Computed values

- dimolybdenum carbide in Pbcn, ζ-Fe2N-type structure, axes a < c < b, in tension along [001], other stresses relaxed: DFT-r2SCAN (remark: past the first instability in r2SCAN) d(Mo–C) of the most stretched bond at tensile strain ε = 15% 2.290 Å, d(Mo–C) of the most stretched bond at tensile strain ε = 17.5% 2.333 Å, d(Mo–C) of the most stretched bond at tensile strain ε = 20% 2.362 Å, d(Mo–C) of the most stretched bond at tensile strain ε = 22.5% 2.395 Å, d(Mo–C) of the most stretched bond at tensile strain ε = 25% 2.427 Å, d(Mo–C) of the most stretched bond at tensile strain ε = 27.5% 2.461 Å